{"compound": "C dangling-bond centre (C adatom, hollow site, three Si neighbours) near the SiO2 interface of polar-face 4H-SiC, model 3", "system": "0.5 Å into the amorphous SiO2 from interface 1, the Si face, (0001), of 4H-SiC against SiO2, total charge 0, reaction: C-H → H in one of that atom's back bonds", "method": "DFT (r2SCAN)", "remark": "one path at one site in one model; only H's modes are counted, with one too many at the saddle; the same calculation in HSE06 missed its lab check", "zero-point vibrational energy (ZPVE) correction to the forward barrier height, with H [eV]": 0.037, "zero-point energy correction to the forward activation energy, with deuterium [eV]": 0.026, "ΔE_ZPE,rev (H) [eV]": -0.046, "zero-point correction to the reverse barrier with deuterium [eV]": -0.032, "ZPE correction to the reaction energy (H) [eV]": 0.083, "zero-point energy correction to the reaction energy, with deuterium [eV]": 0.059}